Simulation summary

Calculations on a neutral S vacancy (next to 3 Hf) in HfSnS2Se2 (P3m1) (24-atom cell) with PBE+D3(BJ) yield an average outward relaxation of the first-neighbor shell around the defect of 0.076 Å and a maximum atomic displacement in the host lattice of 0.076 Å.
Calculations on Ti2Sn2AsSe7 (Cm) (close pair) with PBE+D3(BJ) yield a theoretical electronic gap between occupied and empty levels of 0.056 eV.
With PBE, we obtain for MoCoNiSi6 (I4mm) an electronic DOS in a window of about ±0.2 eV centered on the Fermi energy of 0.338 states/eV per atom.
With LDA, we obtain for greenockite (CdS) a theoretical largest gap near E_F of 0.921 eV and a theoretical electronic gap between occupied and empty levels of 0.921 eV. When it is measured, the band gap is 2.4 eV (bulk).
With PBEsol, we obtain for a neutral P vacancy defect (v_P) (site 1 of 3) in Ga5AlP3As3 (Pm) (24-atom cell, from the pure elements) a defect formation energy of 3.01 eV.
Calculations on a sheet of Mo2S3Se (Pm) (2 layers) with rVV10 (remark: doubtful) yield an electron affinity χ of 5.03 eV.
Calculations on an isolated sheet of Zr2WTiSe8 (P2/m) (1 layer) with vdW-DF-cx yield a workfunction of 5.27 eV.
With SevenNet-l3i5 (machine-learned potential), we obtain for a (100)-oriented surface of HfO2 (P42/nmc) (5.4 Å film) a γ_surf of 1.69 J m-2.